Calculated properties

compound  symmetry  functional  result  lab value
monoclinic K2RuBr6  P2_1/c, monoclinic  r2SCAN  ρ 3.91 g/cm^3; decomposition energy ΔE_d (compound minus competing phases) -52 meV per atom; cohesive energy per atom 2.92 eV per atom  -
orthorhombic nickel ferrite  Pmma, orthorhombic  r²SCAN+U  ρ 5.23 g/cm^3  NiFe2O4 (Fd-3m): density = 5.38 g/cm³ (theoretical (fully dense) density)
cubic Os2ZrAl  Fm-3m, cubic  r2SCAN  ρ 13.28 g/cm^3; decomposition energy ΔE_d (compound minus competing phases) 66 meV per atom; cohesive energy per atom 6.87 eV per atom; DOS(E_F) 0.80 per eV per atom  -
monoclinic WSeBr3  C2/m, monoclinic  r²SCAN+rVV10  magnetization M 0.00 μB/atom  -
trigonal Li2SnSe3  P-31m, trigonal  r²SCAN+rVV10  magnetization M 0.00 μB/atom  -
Li2TiN2  P42/nmc  r2SCAN  ρ 2.96 g/cm^3; decomposition energy ΔE_d (compound minus competing phases) 91 meV per atom; cohesive energy per atom 4.64 eV per atom  -
NaOH  P21/c  r²SCAN+rVV10  ρ 2.32 g/cm^3; decomposition energy ΔE_d (compound minus competing phases) -141 meV per atom; cohesive energy per atom 3.58 eV per atom  NaOH (Cmcm): density = 2.03 g/cm³, cohesive energy = 999.75 kJ/mol (enthalpy of atomisation at 298.15 K)
hexagonal TlTaS3  P6_3mc, hexagonal  r²SCAN+rVV10  E_f -0.89 eV per atom  -
cubic LiHfIrPb  F-43m, cubic  r2SCAN  ρ 14.06 g/cm^3; decomposition energy ΔE_d (compound minus competing phases) 140 meV per atom; cohesive energy per atom 5.02 eV per atom  -
monoclinic LaMnTeO6  C2/c, monoclinic  r2SCAN  volume 13.6 Å³ per atom  -
orthorhombic La2SeS2  Pnma, orthorhombic  HSE06  volume 26.3 Å³ per atom  -
monoclinic Na2NiFeO4  Pc, monoclinic  r²SCAN+U  E_f -1.56 eV per atom  -
hexagonal CaPt2Be  P6_3/mmc, hexagonal  r²SCAN+rVV10  E_f -0.65 eV per atom  -
orthorhombic MoReRuB  Amm2, orthorhombic  r2SCAN  bulk modulus 340 GPa  -
rhombohedral Rb3Mn2OsH9  R-3m, rhombohedral  r²SCAN+rVV10  magnetization M 0.00 μB/atom  -
monoclinic tantalum dioxyfluoride  Pc, monoclinic  r²SCAN+rVV10  ρ 7.57 g/cm^3; decomposition energy ΔE_d (compound minus competing phases) 102 meV per atom; cohesive energy per atom 6.90 eV per atom  -